Calculated properties

Calculations on K_i in amorphous LaAlO3 (charge q = +1, average of all cells) with RPA on r2SCAN's orbitals (remark: not checked against measurements; a learned potential made the glass; from 1 of 2 cells) yield a correction to the r2SCAN migration barrier, 10 Å from the minimum-energy site of 0.08 eV.

Calculations on SiI4 adsorbed on Mo/Si-terminated tetragonal MoSi2(110) with rev-vdW-DF2 yield a ΔZPE of adsorption of 0 eV, a net QTAIM charge on the adsorbate of -0.63 e, an adsorption-induced work function change at a coverage of one adsorbate per 1.25 nm² of 0.59 eV and a top harmonic vibrational frequency of the adsorbed species of 312 cm-1.

Calculations on the reaction MnOCl2(g) + e⁻ → MnOCl⁺(g, rearranged) + Cl⁻(g) + e⁻ with PBE0-D3(BJ)//ωB97X-D3(BJ) (remark: not checked against measurements; a ground state's spin is unsure) yield a thermochemical reaction threshold ΔE(0 K) of 9.27 eV.

Calculations on an O atom (bonded to 2 Ga and 2 Zn; 3.59 Å from the defect) at interstitial H (charge +1; as a hydroxyl; nearest metals Zn at 2.6 Å, Zn at 2.7 Å, Zn at 2.8 Å, Zn at 3.0 Å and Zn at 3.0 Å) in amorphous Ga-Zn-O with Ga:Zn = 1:5 with HSE06 on r2SCAN geometries (remark: such values missed their lab check; a learned potential made the glass; includes a lasting rearrangement of the glass) yield a ¹⁷O C_Q of -1.31 MHz.

With DFT-PBEsol, we obtain for the band of the Si-O stretch of OH bonded to Hf and Si (mixed with the motion of the slab's own bonds; one mode per cell) at the reacting site after the step O-HfCl3* + H2S → O-HfCl2(SH)* + HCl (earlier: HfCl4 binds at O-H and loses Cl as HCl) on α-cristobalite SiO2(101) surface with 4.9 single silanol groups per nm² (slab model with a cell area of 1.6 nm²) (remark: such values missed their lab check in r2SCAN+rVV10; the product may have lower forms) a harmonic frequency of 805 cm-1.

Calculations on the process CH3C(O)OOH + GeH3(GeH3) → CH3COOH + GeH3(OGeH3) in the aqueous phase (in pure water, 1 M undissociated molecules, continuum solvation only) with r2SCAN-D4/SMD//B3LYP-D4 (remark: checked against only a few measurements) yield a ΔG of reaction (25 °C) of -333.1 kJ mol⁻¹.

With rev-vdW-DF2//r2SCAN+rVV10, we obtain for the reaction SiH2Cl2(g) → SiHCl2* + H* (dissociative adsorption; SiHCl2 goes to the Sn atom and H to the Ge atom) at neighbouring atoms of two dimers in one row (bare Ge and bare Sn) on clean germanium (001) surface with a 2×1 reconstruction (2.56 nm² simulation cell) (remark: not checked against measurements) an energy of adsorption before reaction, with negative values for bound states of -0.33 eV and an E(product) − E(separated reactants) of -0.73 eV.

With optB88-vdW//rev-vdW-DF2, we obtain for an adlayer of atomic F on Ni/Si-terminated NiSi(010) (axes b < a < c) (1.16 nm² cell) (remark: not checked against measurements; the surface itself rearranges; at best metastable in rev-vdW-DF2; may be far too high, as forms that rebuild the surface were set aside) a mean formation energy per adsorbate at 13.9 per nm², against F2(g) of -3.79 eV and a mean formation energy per adsorbate at 14.7 per nm², against F2(g) of -3.66 eV.